Simulation summary

1. surface reaction cyclo[C(CH2O)CHCHCHCH](ads) → cyclo[C(CHO)CHCHCHCH](ads) + H(ads) on Ir(100): rev-vdW-DF2 (remark: not checked against measurements) reaction energy (each species adsorbed separately) -0.05 eV
2. product complex for the gas-phase ligand-exchange reaction RhF6 + SiCl4 → RhClF5 + SiCl3F, spin quartet: PW6B95-D3(BJ)//ωB97X-D3(BJ) (remark: not checked against measurements) enthalpy at 298 K relative to the separated reactants -139.3 kJ/mol
3. β-phase Si3N4 (0001) surface with areal densities of 6.0 NH2/nm² and 6.0 NH/nm², band of the Hf-N stretch of NH2 bonded to Hf (one mode per cell) at the reacting site before the step N-HfCl2(NH2)* + NH3 → N-HfCl(NH2)2* + HCl (earlier: HfCl4 binds at N-H and loses Cl as HCl, then NH3 replaces the grafted group's Cl with NH2, releasing HCl), in-plane cell area of 1.5 nm²: rev-vdW-DF2 (remark: such values missed their lab check in r2SCAN+rVV10; less sure, as it couples to atoms that were held) harmonic wavenumber 491 cm-1
4. gaseous Dy(C11H24N3)(C5H5)2 (C11H24N3 has SMILES CC(C)[N-]C(=NC(C)(C)C)NC(C)C), from the crystal with space group Pbca, 8 formula units per primitive cell: rev-vdW-DF2 dipole moment 4.05 D, mean Dy-N bond length 2.318 Å, mean Dy-C bond length 2.667 Å
5. SnSSe (S-Sn-Se from the top) on PtSe2 in the AbC AbC stacking, stacking written from the bottom layer up, anion sites capitalized, lattice mismatch fully accommodated by strain: optB86b-vdW (remark: not checked against measurements) electrostatic potential step (vacuum above minus below) -203.7 mV, interlayer shear mode of rigid layers 18.7 cm-1, interlayer breathing mode of rigid layers 26.1 cm-1
6. 3C-SiC (F-43m, no. 216), manganese on the silicon site, 3C polytype, charge +1, spin 1, about Td symmetry, nucleus: Si with 4 C at 1.88 to 1.89 Å, 4.36 Å from the atom with the most spin, mean of 6 alike: HSE06 (remark: may be spin-contaminated) net spin on the atom (in its Voronoi cell) 0.000 electrons
7. Pd2Si (P-62m, no. 189), vacancy-mediated copper diffusion, substitutional on the Pd site, paired with V_Pd: optB86b-vdW on r2SCAN geometries (remark: not checked against measurements) solute-vacancy binding energy (positive if they attract) 0.10 eV
8. amorphous In-Zn-O with In:Zn = 1:3, random atom, pristine structure: r2SCAN ΔSCF (remark: not checked against measurements; a learned potential made the glass) core-level Zn 2p binding-energy shift (relative to its element's mean in the defect-free film, mean over the 10 sites where it's bonded to 4 O) -0.04 eV, core-level Zn 2p binding-energy shift (relative to its element's mean in the defect-free film, mean over the 4 sites where it's bonded to 5 O) 0.01 eV
9. CH3OH* → CH3O* + H* on Ru(0001) already carrying 11.8 × 10¹⁴ O adatoms/cm², in-plane cell area 1.02 nm²: harmonic transition-state theory on r2SCAN+rVV10//rev-vdW-DF2 (remark: the same calculation in rev-vdW-DF2 missed its lab check on clean surfaces' barriers) log10 of the forward rate constant in s⁻¹ (200 °C) 0.0, log10 of the forward rate constant in s⁻¹ (300 °C) 2.3, log10 of the forward rate constant in s⁻¹ (400 °C) 3.9, log10 of the backward rate constant in s⁻¹ (300 °C, per site at unit coverages) 4.5, log10 of the reaction probability per collision from the gas (300 °C, if the layer doesn't block it) -6.4
10. PtSSe (S-Pt-Se upward) on SnS2, AbC CaB stacked heterobilayer, stacking written from the bottom layer up, anion sites capitalized, lattice mismatch fully accommodated by strain: HSE06-D3(BJ) on r2SCAN+rVV10 geometries (remark: not checked against measurements; sensitive to the layer spacing, which this method didn't relax) energy relative to AbC AbC stacking 149.78 meV per unit cell
11. CoSi (P213, no. 198), helium trapped by the silicon vacancy, He coordinated by 7 Co and 6 Si: PBEsol on rescaled r2SCAN geometries (remark: not checked against measurements) binding energy of interstitial He to the vacancy (positive if they attract, without zero-point energy) 3.79 eV, binding energy of interstitial He to the vacancy (positive if they attract, with zero-point energy from r2SCAN) 3.80 eV
12. Be-doped monoclinic ZrO2 (P21/c) with Be on 3.12% of cation sites and charge-compensating vacancies on 1.56% of O sites, epitaxial constraint: polar phase (001), biaxial strain +2%, orientation of lowest energy for this phase, 1 SQS, Zr31BeO63: PBEsol (remark: not checked against measurements) energy relative to the polar Pca21 film -88.2 meV per formula unit
13. antipolar Pbca phase of ZrO2 with Al and Ta substituted on 6.25% and 6.25% of the cation sites, respectively, epitaxial constraint: polar phase (001), biaxial strain +2%, orientation of lowest energy for this phase, 1 SQS, Zr28Al2Ta2O64: PBEsol (remark: not checked against measurements) energy relative to the monoclinic film 91.7 meV per formula unit
14. a 4-atom Re cluster on bare monoclinic HfO2(-111), lowest heaped or upright form: r2SCAN+rVV10 shortest Re-Re distance within the cluster 2.26 Å, shortest distance to a surface O atom 2.00 Å, net Bader charge on the cluster 0.40 e, net Hirshfeld spin moment on the cluster 0.0 μB, adhesion energy against the free cluster frozen in this shape (positive if bound) 6.77 eV
15. non-crystalline La2Si2O7, reaction La-O + H2 → La-H + H-O of one molecule with one La-O bond, attack at La in 8-fold O coordination, breaking a typical 2.64 Å bond to O, which has 1 Si and 3 La nearest neighbors and bond angles of 94°, 98° and 113° with that bond: rev-vdW-DF2 on r2SCAN+rVV10 geometries (remark: the same calculation in r2SCAN+rVV10 missed its lab check on reaction energies; a learned potential made the glass; other bonds change too; the search is unsure in glasses with a metal; the attacked bond doesn't fully break) reaction energy (from the free gas and the empty glass, negative if favourable) 1.51 eV
16. HfZrO4 (Pc, no. 7), lanthanum on the hafnium site complexed with hydrogen in an interstitial position, polar orthorhombic phase, Hf and Zr in alternate (001) planes, charge -1, spin 1/2, about C1 symmetry, nucleus: Zr with 7 O at 2.03 to 2.30 Å, 3.53 Å from the atom with the most spin: HSE06 (remark: this charge is never the stable one) net spin on the atom (in its Voronoi cell) 0.007 electrons, net s spin on the atom (in its PAW sphere) 0.002 electrons, net d spin on the atom (in its PAW sphere) 0.006 electrons
17. gaseous CoCp(CO), name: carbonyl(cyclopentadienyl)cobalt: G0W0@ωB97X-D3(BJ)//ωB97X-D3(BJ) (remark: not checked against measurements) binding energy of occupied level 19 (counted from the highest, with levels of like energy grouped) 17.5 eV, binding energy of occupied level 20 (counted from the highest, with levels of like energy grouped) 17.9 eV, binding energy of occupied level 21 (counted from the highest, with levels of like energy grouped) 18.9 eV, binding energy of occupied level 22 (counted from the highest, with levels of like energy grouped) 22.4 eV, binding energy of occupied level 23 (counted from the highest, with levels of like energy grouped) 26.9 eV, binding energy of occupied level 24 (counted from the highest, with levels of like energy grouped) 34.7 eV
18. bulk YF3 (Pnma), etch reaction YF3(s) + 2 HBr(g) → YFBr2(g) + 2 HF(g): rev-vdW-DF2//r2SCAN+rVV10 (remark: only r2SCAN+rVV10 has a lab check's verdict) overall reaction energy per atom removed 4.22 eV
19. borophosphosilicate glass with three B and two P to 14 Si (modelled as Si28B6P4O75), reaction P-O + CH3OH → P-OCH3 + H-O of one molecule with one P-O bond, at one 1.57 Å bond picked as typical, with the attacked P bonded to 4 O, and the leaving O to 1 P and 1 Si at an angle of 163° to the bond: r2SCAN+rVV10 (remark: this method missed its lab check on reaction energies; the glass is a bond-switching model) free energy of reaction (each gas at 1 bar, 25 °C) 0.64 eV, free energy of reaction (each gas at 1 bar, 400 °C) 1.36 eV, free energy of reaction (each gas at 1 bar, 900 °C) 2.27 eV
20. amorphous Ga-Zn-O with Ga:Zn = 5:1, Ga atom (with a share of the trapped electrons; neighbours O at 1.91, 1.91 and 2.05 Å; nearest metal Ga at 2.47 Å; 2.55 Å from the defect) at interstitial H (charge -1; as a hydroxyl; nearest metals Ga at 2.3 Å, Zn at 2.4 Å, Ga at 2.6 Å, Ga at 3.1 Å and Zn at 3.2 Å): HSE06 ΔSCF on r2SCAN geometries (remark: not checked against measurements; a learned potential made the glass; metals trap two of the electrons; without the cell's charged background, about 0.2 eV higher per unit of positive charge) core-level Ga 2p binding-energy shift (relative to its element's mean in the defect-free film) -0.49 eV
21. bare (0001) surface of α-Al2O3, ordered monolayer of the phosphonic acid C7H9O3P (R-PO(OH)2 → RPO3H* + H*, R = benzyl, H* on a surface anion), 2-molecule cell, 3.41 molecules/nm²: rev-vdW-DF2 (remark: this kind of calculation missed its lab check; protons moved, so the layer isn't quite the equation's product; includes a rearrangement of the surface) monolayer thickness (from the uncoated surface's top atom to the molecules', not counting H) 7.1 Å
22. clean Ti(0001) single-crystal surface, ordered monolayer of the carboxylic acid C13H26O2 (R-COOH → RCOO* + ½ H2, R = dodecyl), 1-molecule cell, 4.49 molecules/nm²: BEEF-vdW on rev-vdW-DF2 geometries (remark: not checked against measurements; r2SCAN+rVV10's magnetism here may be an artefact; a carboxylate has bent over, and binds through its carbon too; without spin, though the layer may be magnetic) reaction energy per molecule (from the uncoated surface and the gas, negative if favourable) -5.03 eV
23. amorphous Ga-Zn-O with Ga:Zn = 1:5, O atom (bonded to 4 Zn; 3.75 Å from the defect) at interstitial H (charge -1; as a hydroxyl; nearest metals Zn at 2.3 Å, Zn at 2.3 Å, Zn at 2.4 Å, Zn at 2.4 Å and Zn at 2.5 Å): r²SCAN (remark: such values missed their lab check; a learned potential made the glass; it may ionize in a larger cell; metals trap two of the electrons, and in HSE06 such forms are almost never as stable as charge +1; includes a lasting rearrangement of the glass; the sign means little, as η is near 1) quadrupole coupling C_Q of ¹⁷O 1.11 MHz, field-gradient asymmetry η 0.95
24. non-crystalline In–Ga–Zn oxide with [In]:[Ga]:[Zn] = 4:1:1, In atom (with a share of the trapped electrons; neighbours O at 2.18, 2.19, 2.23 and 2.56 Å; nearest metal In at 2.95 Å; 1.73 Å from the defect) at an O vacancy with one H 3.5 Å away (charge -1; as H on metal; the missing O was bonded to 2 In and 1 Ga; the metals nearest to the vacant site are In at 1.7 Å, In at 1.8 Å, In at 2.1 Å, In at 3.0 Å and In at 3.6 Å): HSE06 ΔSCF on r2SCAN geometries (remark: not checked against measurements; a learned potential made the glass; it may ionize in a larger cell; metals trap two of the electrons, and in HSE06 such forms are almost never as stable as charge +1; without the cell's charged background, about 0.2 eV higher per unit of positive charge) core-level In 3d binding-energy shift (relative to its element's mean in the defect-free film) -0.32 eV
25. wurtzite GaN, calcium on the gallium site complexed with beryllium in an interstitial position, minimum-energy configuration at every charge state: HSE06 (remark: not checked against measurements) relaxation volume (charge +1, Fermi level at the valence band top) 16.7 Å³, relaxation volume (charge +1, Fermi level at the conduction band bottom) 22.8 Å³, slope of the formation energy with tensile biaxial strain in the (001) plane (charge +1, Fermi level at the valence band top) -339 meV/%, slope of the formation energy with tensile strain under uniaxial stress along [100] (charge +1, Fermi level at the valence band top, minimum over orientations) -134 meV/%, slope of the formation energy with tensile strain under uniaxial stress along [100] (charge +1, Fermi level at the valence band top, maximum over orientations) -77 meV/%
26. lone vanadium atom on a free-standing one-layer 1T-PtS2 membrane with one missing S atom in the top face, as adsorbed, incident from above, supercell with 47 atoms in the sheet: r2SCAN+rVV10 highest filled level relative to the vacuum (on the atom's side) -6.16 eV, lowest empty level relative to the vacuum (on the atom's side) -4.85 eV
27. O_i in the interface region of Al2O3 on As-terminated In0.5Ga0.5As(001), 8.6 Å into the In0.5Ga0.5As from interface 1, the upper As-terminated (001) face of In0.5Ga0.5As against Al2O3, bonded to 1 As + 1 Ga at charge 0, bonded to 2 Ga + 2 In at charge -2: HSE06 (remark: one site in one model) net spin moment (charge state 0) 0.00 μB, length of the O atom's shortest bond, to As (charge state 0) 1.752 Å, intrinsic atomic orbital (IAO) charge of the O atom (charge state 0) -0.82 e
28. 1T-ZrS2 monolayer, free-standing, with adjacent upper-face and lower-face S vacancies at minimum separation and one Re atom: r2SCAN+rVV10 (remark: not checked against measurements; the empty opening is metastable) barrier to pass through the sheet from where it lands 1.24 eV
29. α-cristobalite SiO2(101) with a single-silanol surface concentration of 4.9 × 10¹⁴ cm⁻², reaction Ga-O-H* + Sn(NMe2)4 → Ga-O-Sn(NMe2)3* + HNMe2 (next cycle's ligand exchange; following O-H* + GaMe3 → O-GaMe2* + CH4 and then O-GaMe2* + H2O → O-GaMe(OH)* + CH4 and then O-GaMe(OH)* + H2O → O-Ga(OH)2* + CH4; the grafted Ga is bonded to one O and one OH of the surface), in-plane supercell area of 1.63 nm²: HSE06-D3(BJ)//r2SCAN+rVV10 with a ωB97M-V cluster correction (remark: not checked against measurements; the starting surface has a lower form) reaction energy (from the separated reactants to the separated products) -1.44 eV, reaction energy (from the separated reactants to the adsorbed products, before desorption) -2.63 eV, desorption energy of the gaseous product 1.19 eV
30. Al2O3 film on the GaN(0001) substrate, N atom (bonded to 4 Ga at 1.88 to 2.10 Å; 2.5 Å from the defect's centre; 3.6 Å into the GaN from the interface at the Ga face (0001) of GaN) at a Ga vacancy (charge -3; 6.1 Å into the GaN from the interface at the Ga face (0001) of GaN) in a stack: PBEsol ΔSCF on HSE06 geometries (remark: atoms' shifts narrowly missed their lab check; one small model of the interface; the glass has partly ordered; not converged with the cell's size) core-level N 1s binding-energy shift (relative to the mean line inside the GaN without the defect) -1.54 eV, initial-state part of the N 1s shift (relative to the mean line inside the GaN without the defect) -1.66 eV
31. non-crystalline In–Ga–Zn oxide with [In]:[Ga]:[Zn] = 2:1:2, O atom (bonded to 1 In and 2 Ga; 2.99 Å from the defect) at an O vacancy (charge 0; the missing O was bonded to 2 In and 1 Zn; nearest metals In at 1.7 Å, In at 1.9 Å, Zn at 2.0 Å, Zn at 2.9 Å and Ga at 3.6 Å): r²SCAN (remark: such values missed their lab check; a learned potential made the glass) quadrupole coupling C_Q of ¹⁷O 4.27 MHz, field-gradient asymmetry η 0.48
32. hexagonal SiC (4H, P6₃mc) containing 7.6×10²⁰ Cd atoms/cm³ in place of 1.56% of the C atoms, neutral dopant in a periodic supercell, hexagonal site with 4 Si neighbors, undoped r2SCAN lattice parameters, 3m site symmetry, without SOC: r²SCAN (remark: not checked against measurements) calculated mean energy of the lowest minority-spin impurity band in the gap (above the valence band edge) 1.75 eV, calculated bottom of the lowest minority-spin impurity band in the gap (above the valence band edge) 1.66 eV, calculated top of the lowest minority-spin impurity band in the gap (above the valence band edge) 1.80 eV, filling of the lowest minority-spin impurity band in the gap 100 %, share on Cd of the lowest minority-spin impurity band in the gap 27 %, share on Cd's neighbors of the lowest minority-spin impurity band in the gap 29 %